First-principles data

Task: estimate the GFN1-xTB (tight binding) result for CdPb3Te4 [Pmmm].
Answer: average volume per atom 29.8 Å³ per atom